chromium arsenide (CrAs) (P4/nmm) was studied in r2SCAN+rVV10, where its ΔHf equals -0.29 eV/atom.